Task: estimate the DFT (PBE) result for VLi₆Br₄Cl₄ in I4/mmm (remark: doubtful: it includes the strain energy of another functional's geometry).
Answer: enthalpy of mixing ΔH_mix from the Fm3̄m end members Li₆VCl₈ and Li₆VBr₈ 12.48 meV per atom